{"compound": "hexagonal TaWSe2Te2", "space_group": "P-6m2", "method": "rVV10", "remark": "without LO-TO splitting", "maximum zone-center phonon frequency (no LO-TO splitting) [1/cm]": 265}